Ba2CrNpO6 (space group Fm-3m) by r2SCAN+U => net moment 0.10 μB/atom
Cu<sub>3</sub>GeSe<sub>4</sub> (space group I-42m) by r2SCAN => electrons per atom (filled shells, Cu 3d) 9.7, band centre from the Fermi level (filled shells, Cu 3d) -2.21 eV, electrons per atom (filled shells, Ge 4s) 1.4, band centre from the Fermi level (filled shells, Ge 4s) -9.70 eV, electrons per atom (filled shells, Ge 4p) 2.2, electrons per atom (filled shells, Se 4p) 4.6
Sb<sub>4</sub>O<sub>5</sub>F<sub>2</sub> (space group P2<sub>1</sub>/c) by r2SCAN+rVV10 => elastic constant (C46) 0.8 GPa
OsICl6 (space group C2/m) by r2SCAN+rVV10 => mean Bader basin volume (Os) 13.1 Å³, mean Bader basin volume (I) 40.2 Å³, mean Bader basin volume (Cl) 28.2 Å³
PtMo<sub>4</sub>Ta<sub>5</sub> (space group P4/mmm) by r2SCAN => volume 16.7 Å³/atom
Bi<sub>2</sub>MgCaK<sub>2</sub> (space group P-4m2) by r2SCAN+rVV10 shifted to the HSE06 gap => refractive index at long wavelengths 2.83, electronic permittivity 8.01, refractive index at 589 nm 3.46, birefringence at long wavelengths 0.064, birefringence at 589 nm 0.069, onset of direct absorption at 1 per μm 1.27 eV
Na2FeAlSi4O12 (space group C2) by r2SCAN+U => hole mass (along b) 2.3 m_e, hole mass (along a) 7.2 m_e
Ti3Ni7P4 (space group C2/m) by r2SCAN => mean Bader charge (Ti) 1.53 e, mean Bader charge (Ni) -0.14 e, mean Bader charge (P) -0.89 e
Cr<sub>4</sub>AlAgS<sub>8</sub> (space group F-43m) by r2SCAN => mean Bader charge (Ag) 0.46 e, mean Bader charge (Al) 2.33 e, mean Bader charge (Cr) 1.41 e, mean Bader charge (S) -1.05 e
FeAl2Cl8 (space group C2/m) by r2SCAN+U+rVV10 => nearest neighbours (Al–Cl) 2.09 Å, nearest neighbours (Fe–Cl) 2.49 Å
ZnIrRhY<sub>2</sub> (space group Imm2) by r2SCAN => mean interband ε2 from 800 to 2500 nm 30
Pt<sub>2</sub>LaSb<sub>2</sub> (space group P4/nmm) by r2SCAN => electrons per atom (filled shells, La 5d) 2.1, band centre from the Fermi level (filled shells, La 5d) -2.71 eV, electrons per atom (filled shells, La 4f) 0.2, band centre from the Fermi level (filled shells, La 4f) -1.84 eV, electrons per atom (filled shells, Pt 5d) 9.1, band centre from the Fermi level (filled shells, Pt 5d) -3.78 eV